[r2SCAN+rVV10] tetragonal CaMg14Zr (P4/mmm), neutral V_Mg (site 1 of 5), calculated in a cell of 32 atoms: near-Fermi-level density of states (DOS, window half-width ≈ 0.4 eV) = 0.555 states/eV per atom
[r2SCAN+SOC] tetragonal TiTaSn (I4/mmm), (0 0 1) face, 7.3 Å thick film (remark: doubtful: it includes the strain energy of another functional's geometry): surface energy σ = 0.9 J/m^2
[HSEsol] chalcopyrite CuGaSe2 (I-42d): computed Eg^dir = 1.207 eV; vs expt.: band gap = 1.7 eV (chalcopyrite)
[DFT (PBEsol)] YbPt3 (Pm-3m), (111) surface, 7.0 Å film: surface energy σ = 1.7 J/m^2